Calculated properties

r2SCAN run on O-vacancy defect in a-InGaZnO4 cooled at 3 K ps⁻¹, averaged over O sites with 2 In + 2 Zn neighbours (remark: a learned potential made the glass; not checked against measurements) finished: ΔE relative to the O-site average, q = +2 = -0.02 eV